First-principles data

Task: estimate the DFT (r2SCAN) result for the C54 TiSi2(001) / 4 atomic planes of bcc Ta(110) / C54 TiSi2(001) junction (listed from the bottom up, matched at 4:10:4 surface cells, strained by up to 1.2%, each crystal's close-packed rows turned from the last one's by 4° then 4°, with a the shortest axis and c the longest) (remark: an idealized interface).
Answer: net Bader charge per unit area of the lower TiSi2 -2.3 e/nm², tantalum net Bader charge per unit area 4.7 e/nm² and net Bader charge per unit area on the top TiSi2 -2.3 e/nm²

Task: estimate the DFT (r2SCAN) result for the C54 TiSi2(001) / rock-salt TiN(001) junction (written from lowest layer to highest, supercell of 7:15 surface cells, strained by no more than 1.5%, each crystal's close-packed rows at 2° to those just beneath, a-axis shortest, c-axis longest) (remark: an idealized interface; a lower structure may exist).
Answer: net Bader charge per unit area of the lower TiSi2 -0.2 e/nm² and net Bader charge per unit area on the top TiN 0.2 e/nm²